DFT results

Task: estimate the vdW-DF3-opt2 result for Na2ZnGe2Se6 [I4/mcm].
Answer: calculated E$_g$^dir 1.21 eV